First-principles data

Task: estimate the HSE06 result for ordered Cd0.25Hg0.75Te (Amm2).
Answer: enthalpy of mixing ΔH_mix from the P42/mnm end members CdTe and HgTe 0.952 meV atom⁻¹

As measured, unstrained Al2S3 (P61) has a band gap of 4.1 eV.
Q: What does HSE06 give for Al2S3 (Imm2) (on the lattice of Al2Se3)?
A: The calculated min. direct gap is 3.256 eV.

Q: What does r2SCAN give for ordered Ba0.5Ca0.5O (P4/mmm)?
A: The calculated band gap Eg is 2.5 eV.

Task: estimate the HSE06 result for CdIn2SnAs4 (I-42m).
Answer: E_f -0.3 eV/atom